Calculated properties

crystal, case, functional, remark, result
"Mg-substituted SiGe (F-43m, Ge-site dopant fraction 6.25%, dopant concentration 1.5×10²¹ cm⁻³)", "long-range-ordered alloy, regularly spaced neutral dopants, constrained to the pristine r2SCAN cell", r2SCAN, the same calculation in HSE06 missed its lab check, spin-orbit correction to the optical mass of the rigid-band host at equal hole concentration 3 %
GaAs (F-43m) with Ca on 3.12% of the Ga sites (6.9×10²⁰ cm⁻³), "periodic array of neutral dopants, at the undoped r2SCAN lattice", r2SCAN, the same calculation in HSE06 missed its lab check, spin-orbit correction to the optical mass of the rigid-band host at equal hole concentration 23 %
F-doped anatase TiO2 (I41/amd) with 1.56% of the O sites substituted (9.1×10²⁰ cm⁻³), "host at its undoped r2SCAN lattice constants, with an ordered array of neutral impurities", r2SCAN, the same calculation in HSE06 missed its lab check, "Δm*_opt/m*_opt due to SOC (rigid-band undoped host, same electron count) 0.0 %"
"InSb:Mg (F-43m, N_Mg = 9.0×10²⁰ cm⁻³, 6.25% of In sites)", "periodic dopants (q = 0), undoped r2SCAN+rVV10 cell", r2SCAN, the same calculation in HSE06 missed its lab check, spin-orbit correction to the optical mass of the rigid-band host at equal hole concentration 28 %
P-4m2 InAlP2 doped with 1.4×10²¹ cm⁻³ Zn (12.5% of the In sites), "long-range-ordered alloy, regularly spaced neutral dopants, constrained to the pristine r2SCAN cell", r2SCAN, the same calculation in HSE06 missed its lab check, spin-orbit correction to the optical mass of the rigid-band host at equal hole concentration 4 %
"Be-substituted SiGe (F-43m, Si-site dopant fraction 6.25%, dopant concentration 1.5×10²¹ cm⁻³)", "long-range-ordered alloy, regularly spaced neutral dopants, constrained to the pristine r2SCAN cell", r2SCAN, the same calculation in HSE06 missed its lab check, spin-orbit correction to the optical mass of the rigid-band host at equal hole concentration 3 %
HfS2 (P-3m1) with Cl on 1.04% of the S sites (3.1×10²⁰ cm⁻³), "bulk layered crystal, periodic array of neutral dopants, at the undoped r2SCAN+rVV10 lattice", r2SCAN on r2SCAN+rVV10 geometries, the same calculation in HSE06 missed its lab check, "Δm*_opt/m*_opt due to SOC (rigid-band undoped host, same electron count) 0.0 %"
c-Ge (Fd-3m) at a substitutional Be doping level of 6.8×10²⁰ cm⁻³ (atomic fraction 1.56%), "periodic array of neutral dopants, at the undoped r2SCAN lattice, conduction band edge taken at L", r2SCAN, the same calculation in HSE06 missed its lab check, spin-orbit correction to the optical mass of the rigid-band host at equal hole concentration 9 %
2H-stacked WSe2 (P63/mmc) in which bromine substitutes for 2.08% of the selenium atoms (impurity density 6.7×10²⁰ cm⁻³), "bulk layered phase, periodic dopants (q = 0), cell fixed to the undoped r2SCAN+rVV10 lattice", r2SCAN on r2SCAN+rVV10 geometries, the same calculation in HSE06 missed its lab check, "Δm*_opt/m*_opt due to SOC (rigid-band undoped host, same electron count) 4 %"